r2SCAN+rVV10 gives CuGaI4 (space group I-4) a basal-plane hole effective mass of 1.7 m_0 and a hole mass parallel to the c-axis of 1.6 m_0.